Calculated properties

rhombohedral RhPdCo2O6 [R3, No. 146] by r²SCAN+U and HSE06 -> total (electronic + ionic) dielectric constant 13.6
Bi2O(PO4) [C2/c] by DFT (r2SCAN) -> phonon cut-off frequency ν_max 1112 cm-1, ωLO,max at Γ 1112 cm-1, average phonon frequency 380 cm-1, first-moment Debye temperature 729 K, width of the largest phonon bandgap 294 cm-1, zero-point energy correction 70.6 meV per atom
β-MnS [F-43m] by r²SCAN and HSE06 -> total (electronic + ionic) dielectric constant 7.6 [observed: MnS (α): static permittivity 20 (polycrystal, polished pressed powder, infrared reflectivity dispersion analysis)]
orthorhombic MgCaBaSb2 [Cmc21, No. 36] by r²SCAN+rVV10 -> 1D u_rms(Ba) at 0 K 0.043 Å, 1D u_rms(Ca) at 0 K 0.054 Å, 1D u_rms(Mg) at 0 K 0.061 Å, 1D u_rms(Sb) at 0 K 0.040 Å
tetragonal Cu2WS4 (copper tungsten sulfide) [P-42m, No. 111] by r²SCAN and r²SCAN+rVV10 -> no 2.556, refractive index nc (E ∥ c) 2.085
monoclinic ScBiS3 [P21/m, No. 11], at 300 K by r²SCAN+rVV10 -> median speed of heat-carrying phonons along the highest-κ direction 1.6 km s⁻¹, τ_median of heat carriers along the axis of largest κ 9.2 ps
orthorhombic CrK2OF5 [Cmcm, No. 63] by r²SCAN+U and HSE06 -> frequency of the most intense IR-active phonon 582 cm-1, intensity of the strongest infrared line 471 km/mol, total infrared absorption intensity 1958 km/mol, highest infrared-active longitudinal optical mode frequency 1019 cm-1
monoclinic HfZrO4 (HZO) [P21/c, No. 14], at 300 K by DFT (r2SCAN) -> cubic anharmonicity of the forces at classical thermal amplitudes as a percentage of the harmonic term 14, 4ph percentage of the scattering rate of heat-carrying modes 6, coherences' conductivity κC as a percentage of total lattice thermal conductivity 3
Sr5Ta4O15 [P-3m1] by DFT (r2SCAN) (remark: has imaginary modes) -> ion-clamped dielectric constant 4.21, RI 2.05, optical birefringence 0.096, sub-bandgap reflectance 0.119, electronic polarizability 39.5 Å³ per formula unit, highest infrared-active longitudinal optical mode frequency 901 cm-1
cubic GaCoFeTi [F-43m, No. 216] by r²SCAN with spin–orbit coupling (remark: The undoped crystal's own electrons and holes change the coefficient by 10 μV/K or more up to 10¹⁹ per cm³ at 300 K, up to 10²⁰ at 600 K and up to 10²⁰ at 900 K, and the second set's often at heavier doping and lower temperature too. Those values hang on the gap, and on giving electrons and holes the same relaxation time. HSE06 gives these bands a gap of 1.01 eV) -> 300 K conductivity-to-relaxation-time ratio (undoped) 1.7 ×10¹⁸ per Ω m s, 600 K conductivity-to-relaxation-time ratio (undoped) 8.4 ×10¹⁸ per Ω m s, 900 K conductivity-to-relaxation-time ratio (undoped) 17 ×10¹⁸ per Ω m s
AgCrSe2 [R3m] by hybrid DFT (HSE06) -> ion-clamped dielectric constant 9.62, RI 3.10, optical birefringence 0.163, sub-bandgap reflectance 0.262, electronic polarizability 15.0 Å³ per formula unit
CaRuAsF [P4/nmm] by DFT (r2SCAN) -> transition temperature Tc calculated with μ* set to 0.10 0.00 K, transition temperature Tc calculated with μ* set to 0.16 0.00 K